Computed values

Ca3PBr3 in Pm-3m by PET-MAD-S 1.6 (machine-learned potential) -> longitudinal speed of sound in a polycrystal 4.788 km/s, transverse speed of sound in a polycrystal 2.881 km/s, elastic Debye temperature 309.2 K
BaLaAu2As2 in P-3m1, on the lattice of BaLaNi2As2 by DFT-LDA -> density of states within about 0.2 eV of the Fermi level 0.353 states/eV per atom